First-principles data

Calculations on the transition state for the gas-phase protolysis reaction Rh(CH2CHCH2)3 + HCOOH → Rh(CH2CHCH2)2(HCOO) + CH3CHCH2 (singlet path) with ωB97X-D3(BJ) yield a length of the breaking Rh–C bond of 2.35 Å, an order of the breaking rhodium-carbon bond from Mayer analysis of 0.48, a length of the breaking H–O bond of 1.22 Å, an order of the breaking hydrogen-oxygen bond from Mayer analysis of 0.47, a bond-forming Rh···O distance of 2.20 Å and a Rh–O Mayer bond order (forming bond) of 0.36.
With ωB97X-D3(BJ), we obtain for the gas-phase ligand exchange Rh(CH2CHCHCH2)Cp + AlCl3 → Rh(CH2CHCHCH2)Cl + AlCpCl2 a bond length r(Rh–C) (reactant 1, reacting bond) of 2.20 Å, a Mayer bond order of the first reactant's reacting rhodium–carbon bond of 1.89, a Hirshfeld charge of Rh in the first reactant of 0.34 e, a second reactant's reacting Al–Cl bond length of 2.07 Å, a second-reactant Mayer bond order for the Al–Cl bond that undergoes reaction of 1.27 and a Hirshfeld charge on Al in the second reactant of 0.54 e.